At the r2SCAN+U level, AlCr₄O₁₂ (No. 161) shows a largest atom-resolved magnetic moment of 2.26 Bohr magnetons, a net magnetization of 0.00 T and an energy of the lowest non-ferromagnetic order relative to the ferromagnetic state of -18 meV per magnetic atom.